unmodified NiAl (110) surface, ordered monolayer of the thiol C7H8S (R-SH → RS* + ½ H2, R = benzyl), areal density 4.33 nm⁻², 2-molecule supercell / rev-vdW-DF2 / mean number of bonds to the surface 2.5 per molecule / mean bond length from the molecule's S to the surface's Ni 2.31 Å / mean bond length from the molecule's S to the surface's Al 2.38 Å
bare GaN(10-10), ordered monolayer of the phosphonic acid C7H9O3P (R-PO(OH)2 → RPO3H* + H*, R = benzyl, H* on a surface anion), 2.43 molecules per nm², 2 per cell / rev-vdW-DF2 (remark: protons moved, so the layer isn't quite the equation's product) / mean number of bonds to the surface 2 per molecule / mean bond length from the molecule's O to the surface's Ga 1.88 Å